DFT results

crystal; symmetry; functional; remark; maximum zone-center phonon frequency (no LO-TO splitting) [cm^-1]
AlVF₅; No. 71; r2SCAN+U; without LO-TO splitting; 738